Simulation summary

compound & symmetry & theory & result \\
\hline
Zn$_{2}$GaGeI$_{3}$ & No. 25 & r2SCAN, without spin-orbit coupling, averaged at 300 K & mean hole effective mass m$_{h}$* 0.42 m_0 \\
Sc$_{4}$SiN$_{3}$ & No. 194 & r2SCAN, from the optical spectrum & free-carrier plasma energy 3.30 eV \\